DFT (r2SCAN) gives the (11-20) surface of LaCuZnP2 (P3m1) (ending in LaCuZnP2 over LaCuZnP2, from the bulk band edges) an ionization potential (IP) of 3.6 eV.
hybrid DFT (HSE06) gives the orthorhombic La3SbO7(110) surface (Cmcm) (half a layer of O termination above O, from the bulk band edges) an ionization potential (IP) of 6.3 eV.
DFT (r2SCAN) gives the trigonal Hf2N2S(0001) surface (P-3m1) (half a layer of S termination above Hf, from the bulk band edges) an ionization potential (IP) of 6.4 eV.
r2SCAN+rVV10 gives the rhombohedral magnesium mercury telluride MgHgTe2(01-18) surface (R3m) (HgTe (out of MgHgTe2) termination above MgHgTe2, from the bulk band edges) an ionization potential (IP) of 5.6 eV.
DFT (r2SCAN) predicts that the cubic magnesium hafnium sulfide Mg6HfS8(210) surface (Fm-3m) (Mg4S4 termination above Mg2HfS4, from the bulk band edges) has an ionization potential (IP) of 5.9 eV.
hybrid DFT (HSE06) predicts that the cristobalite-like germanium(IV) selenide(112) surface (I-42d) (1.5 Se (out of 2 Se) termination above Ge, from the bulk band edges) has an ionization potential (IP) of 6.5 eV.
hybrid DFT (HSE06) gives the orthorhombic barium indium phosphide Ba2In5P5(100) surface (Pnma) (Ba termination above Ba and P, from the bulk band edges) an ionization potential (IP) of 2.3 eV.
r2SCAN+U predicts that the beta-ferrous sulphate(100) surface (half a layer of Fe termination above 3 O, from the bulk band edges) has an ionization potential (IP) of 6.1 eV.
hybrid DFT (HSE06) gives the (103) surface of Ba2Mn2OSe2F2 (I4/mmm) (ending in half a plane of MnO over Se, from the bulk band edges) an ionization potential (IP) of 4.5 eV.
DFT (r2SCAN) predicts that the (110) surface of K2CuCl4·2H2O (P42/mnm) (ending in half a plane of K over Cl, from the bulk band edges) has an ionization potential (IP) of 5.8 eV.
r2SCAN+rVV10 predicts that the rhombohedral sodium holmium selenide NaHoSe2(10-14) surface (R-3m) (NaHoSe2 termination above NaHoSe2, from the bulk band edges) (remark: 4f levels left out) has an ionization potential (IP) of 5.3 eV.
r2SCAN+U gives the orthorhombic iron aluminum fluoride FeAlF5(011) surface (Immm) (F termination above AlF, from the bulk band edges) an ionization potential (IP) of 9.8 eV.
hybrid DFT (HSE06) gives the monoclinic manganese(IV) selenite(001) surface (P21/c) (half a layer of Mn termination above O, from the bulk band edges) an ionization potential (IP) of 8.9 eV.
hybrid DFT (HSE06) gives the (100) surface of rock-salt AgCl (Fm-3m) (ending in AgCl over AgCl, from the bulk band edges) an ionization potential (IP) of 6.4 eV. As measured, AgCl (Fm-3m) has an ionisation energy of 6 eV (photoemission threshold).
hybrid DFT (HSE06) gives the tetragonal Bi3O2Se3(001) surface (I4/mmm) (Se termination above Bi, from the bulk band edges) an ionization potential (IP) of 5.3 eV.
hybrid DFT (HSE06) gives the monoclinic As2TeSe2(201) surface (C2/m) (Se termination above Se and AsTe, from the bulk band edges) an ionization potential (IP) of 5.4 eV.
r2SCAN+U gives the monoclinic MgMnSi2O6(001) surface (C2/c) (O termination above O and SiO, from the bulk band edges) an ionization potential (IP) of 5.7 eV.
hybrid DFT (HSE06) predicts that the (10-4) surface of KGdGeS4 (P21) (ending in K (out of K2Gd2) over S, half a plane of K2Gd2, Ge, 3 S, S, 3 S, Ge, KGd2 (out of K2Gd2) and Ge, from the bulk band edges) has an ionization potential (IP) of 4.6 eV.
DFT (r2SCAN) gives the orthorhombic ZnSiAsP(110) surface (I212121) (ZnSiAs2 termination above ZnSiP2, from the bulk band edges) an ionization potential (IP) of 5.4 eV.
DFT (r2SCAN) predicts that the monoclinic calcium iridium oxide Ca3IrO6(010) surface (P21/c) (O termination above O, from the bulk band edges) has an ionization potential (IP) of 5.7 eV.
DFT (r2SCAN) predicts that the (110) surface of CuTaO3 (C2/m) (ending in O over O and Cu, from the bulk band edges) has an ionization potential (IP) of 5.9 eV.
DFT (r2SCAN) predicts that the (101) surface of BaLa2PtO5 (P4/mbm) (ending in La over 2 O, from the bulk band edges) has an ionization potential (IP) of 3.8 eV.
r2SCAN+rVV10 predicts that the monoclinic Ba2Sb2O2Se3(20-1) surface (C2/m) (Se termination above Sb, from the bulk band edges) has an ionization potential (IP) of 4.5 eV.
hybrid DFT (HSE06) gives the tetragonal Ag2MgSiS4(112) surface (I-4) (S termination above Ag2MgSi, from the bulk band edges) an ionization potential (IP) of 7.5 eV.